Simulation summary

Within r2SCAN+rVV10, the NH3 adsorption complex on OH-covered amorphous SiO2, with 4.1 OH groups/nm² (undissociated, 0.69 molecules/nm²) (remark: one small patch, and a learned potential made the glass; the surface is metastable, as it has a lower form) is found to have a shortest hydrogen bond (O-H···N, from the surface's H to the acceptor) of 1.58 Å and a largest change in N-H bond length on adsorption of 0.005 Å.
F⁻-induced Si–O bond scission in the SiO2 model cluster Si(OSiH3)(OH)F-OSiH3 in water (3 additional explicit H₂O, etchant at 1 mol L⁻¹, associative reaction path) was studied in r2SCAN-D4/SMD//B3LYP-D4 (remark: this method missed its lab check; the change with temperature is unreliable), where its log10 of the Eyring rate per bond in s⁻¹ (80 °C, 1 mol/L of etchant) equals 2.8.
Within DFT (r2SCAN), hafnium–silicon divacancy in hafnium monosilicide (HfSi) (Pnma) (remark: this method missed its lab check on diffusion in compounds) is found to have a migration barrier (along b) of 1.85 eV and an activation energy of diffusion, formation plus migration (along b, stoichiometric crystal at 300 °C) of 5.68 eV.
Within ωB97M-V//ωB97X-D3(BJ), gaseous MoCl4 (name: molybdenum tetrachloride) is found to have a Mo 4d share of the extra electron's orbital in the relaxed anion of 67 %, a Cl 3p share of the extra electron's orbital in the relaxed anion of 28 % and a root-mean-square radius of the extra electron's orbital in the relaxed anion of 1.7 Å.
Within r2SCAN+rVV10, the reaction Ga(CH3)* + F* + CH4(g) → Ga(CH3)2* + HF(g) at a top Ga atom (originally bonded to 5 F) on amorphous-phase GaF3 (1.39 nm^2 surface supercell) (remark: not checked against measurements; a state may be metastable; one site of one small amorphous model) is found to have a reaction energy of the ligand's uptake of 1.93 eV.
amorphous indium zinc oxide (2:1 In:Zn) with one O replaced by N (at an O position whose bonds to In were 2.13, 2.17, 2.18 and 2.24 Å long before the defect was created) was studied in DFT (r2SCAN) (remark: a learned potential made the glass; not checked against measurements, and a related check on crystals missed; the RPA puts such levels lower in energy; one site in one model; in a larger cell the conduction band may take its electrons), where its transition level below conduction band (+1/-1) equals -0.03 eV.
Within B2GP-PLYP-D3(BJ)//ωB97X-D3(BJ), the gas-phase dissociative ionization e⁻ + GeCl3(acac) → GeCl2(acac)⁺ + Cl + 2 e⁻ (acac: acetylacetonato) (remark: not checked against measurements) is found to have a thermochemical threshold energy at 0 K of 9.31 eV.
Within PBEsol (partly with r2SCAN force constants) + T-matrix and Boltzmann transport, Mo on Ga's site in zinc-blende GaAs (F-43m) (charge -1, no free-carrier scattering, 1e20 defects/cm³) (remark: the same calculation in r2SCAN missed its lab check on dopants that give free carriers; the change in the bonds probably reaches beyond the atoms calculated; from a small supercell, whose images affect the defect strongly; sensitive to a small gap between the defect's levels) is found to have a lattice thermal conductivity at 300 K (with only the defect's mass change) of 33.8 W/(m K).
Cl2 adsorbed on hydroxylated hexagonal La2O3(0001) with 10.0 OH per nm² (undissociated, 0.83 molecules/nm²) was studied in r2SCAN+rVV10 (remark: one of several forms of this termination; the surface is metastable, as it has a lower form; at best metastable, as a reacted form is lower in r2SCAN+rVV10; a bond of the surface opens), where its net Bader charge on the adsorbate equals -0.38 e and its vacuum level shift on adsorption equals 1.02 eV.
Within hybrid DFT (HSE06), Li on Cd's site in wurtzite CdS (P63mc) is found to have a distance from the Li atom to its nearest neighbour, S (charge +1) of 2.30 Å and a displacement of the Li atom from the lattice site (charge +1) of 0.46 Å.
the gas-phase ion-pair formation e⁻ + Ga(allyl)Me → GaMe⁺ + allyl⁻ + e⁻ was studied in r2SCAN-D4//ωB97X-D3(BJ) (remark: not checked against measurements), where its thermochemical threshold energy at 0 K equals 8.19 eV.
An O atom (bonded to 1 In, 2 Ga and 1 Zn; 3.14 Å from the defect) at an O vacancy holding one H (charge -1; as H on metal; the missing O was bonded to 1 In and 2 Zn; nearest metals Zn at 1.6 Å, Zn at 1.9 Å, In at 2.0 Å, Zn at 3.0 Å and Zn at 3.1 Å) in amorphous In-Ga-Zn oxide (In:Ga:Zn = 1:1:2) was studied in DFT (r2SCAN) (remark: such values missed their lab check; a learned potential made the glass; it may ionize in a larger cell; metals trap two of the electrons, and in HSE06 such forms are almost never as stable as charge +1), where its quadrupole coupling C_Q of ¹⁷O equals 3.25 MHz and its field-gradient asymmetry η equals 0.77.
gaseous RuCl(CO)3 (name: tricarbonylchlororuthenium) was studied in ωB97M-V//ωB97X-D3(BJ), where its ground-state spin multiplicity equals 2.
Within ωB97M-V//ωB97X-D3(BJ), gaseous CuH(hfac) (name: (hexafluoroacetylacetonato)hydridocopper) is found to have a C 2p share of the orbital emptied by vertical ionization of 54 %, a O 2p share of the orbital emptied by vertical ionization of 40 % and a root-mean-square radius of the orbital emptied by vertical ionization of 1.7 Å.
Within DFT (r2SCAN), an O atom (bonded to 4 Zn; 2.81 Å from the defect) at an O vacancy holding one H (charge -1; as H on metal; the missing O was bonded to 1 Ga and 3 Zn; nearest metals Zn at 1.5 Å, Zn at 1.6 Å, Zn at 1.8 Å, Zn at 2.0 Å and Zn at 3.3 Å) in amorphous Ga-Zn mixed oxide with a molar Ga-to-Zn ratio of 1:2 (remark: not checked against measurements; a learned potential made the glass; metals trap two of the electrons, and in HSE06 such forms are almost never as stable as charge +1; without the cell's charged background, about 0.2 eV higher per unit of positive charge; with the core hole its sign may differ) is found to have an initial-state O 1s binding-energy shift (relative to its element's mean in the defect-free film) of 0.08 eV and an initial-state O 1s binding-energy shift (relative to the same atom without the defect) of 0.15 eV.
Mo–Cl bond scission in MoCl* to give Mo* and Cl* on Si-terminated tetragonal MoSi2(112) in the presence of 12.1 preadsorbed O per nm² (cell cross-section 1.24 nm^2) was studied in rev-vdW-DF2 (remark: this method missed its lab check on clean surfaces' barriers; the surface itself rearranges; the layer rearranges into a higher form than its reference, and a lower one may exist; an adsorbed atom has sunk below the surface; the layer has a lower arrangement that the search missed; the saddle has no imaginary mode on a rigid slab; may include a further rebuilding of the surface), where its activation barrier from the adsorbed reactant equals 0.11 eV.
Within ωB97M-V//ωB97X-D3(BJ), gaseous CoI⁺ (cation of: cobalt monoiodide) is found to have a ground-state spin multiplicity of 4.
the surface reaction between MoO2Cl2* and SiH3* giving MoO2Cl* and SiH3Cl* on molybdenum (321) was studied in optB88-vdW//rev-vdW-DF2 (remark: this method puts whole depositions too far uphill), where its reaction energy (each species adsorbed separately) equals 1.12 eV.
the gas-phase reaction Sc(vinyl)3 → Sc(vinyl)2 + vinyl was studied in CCSD(T)//PBE0-D3(BJ) (remark: not checked against measurements), where its bond dissociation enthalpy at 298 K equals 364.6 kJ/mol.
zinc blende Ga0.75Sc0.25N with In on 2.08% of the cation sites (stress-free, one quasi-random Ga35Sc12InN48 cell) was studied in HSE06 on r2SCAN+rVV10 geometries (remark: not checked against measurements), where its energy relative to the wurtzite phase equals 57.7 meV per formula unit.
An ordered monolayer of the carboxylic acid C13H10O2 (R-COOH → RCOO* + H*, R = biphenyl-4-yl, H* on a surface anion) on bare monoclinic HfO2(-111) (4.58 molecules per nm², 2 per cell) was studied in rev-vdW-DF2 (remark: this kind of calculation missed its lab check; such tilts were far too large), where its mean tilt of the tails from the surface normal equals 18.5 degrees.
Within r2SCAN+rVV10//rev-vdW-DF2, the reaction Ir(EtCp)(cod)* → Ir(cyclo[C(CHCH3)CHCHCHCH])(cod)* + H* on Ir(111) precovered with 7.4 O per nm² (1.61 nm² cell, cod: 1,5-cyclooctadiene) (remark: the same calculation in rev-vdW-DF2 missed its lab check on clean surfaces' barriers; it binds differently on the clean surface) is found to have an energy of the transition state less that on the clean surface, both relative to the gas of 0.90 eV.
the gas-phase reaction Br2 → 2 Br was studied in a collision-limit estimate on ωB97M(2)//PBE0-D3(BJ) with Lindemann falloff (remark: not checked against measurements), where its log10 of an upper bound on the rate constant in s⁻¹ (300 °C, in 100 Pa of N2) equals -9.6.
The reaction BuSH → SBu* + H* (by S-H scission; BuSH = butanethiol) on bare W(110) slab (in-plane cell area 1.13 nm², pressure of the gas 10 Pa) was studied in transition-state theory on rev-vdW-DF2//r2SCAN+rVV10 (remark: this method missed its lab check on sticking probabilities; an upper limit; no saddle was found), where its log10 of the net rate per site in s⁻¹, ignoring competing reactions (150 °C) equals 4.4, its log10 of the net rate per site in s⁻¹, ignoring competing reactions (250 °C) equals 4.4, its log10 of the net rate per site in s⁻¹, ignoring competing reactions (350 °C) equals 4.3 and its log10 of the net rate per site in s⁻¹, ignoring competing reactions (450 °C) equals 4.3.